Formula	Space group	Case	Theory	Re magnetic moment at the saddle point [μ_B]	Relaxation volume at the saddle point [Å^3]	d_min(Re-Al) at the TS [Å]	d_min(Re-V) at the TS [Å]
V2AlC	P63/mmc	Re migration by the interstitial mechanism	r²SCAN	0	19.6	2.30	2.44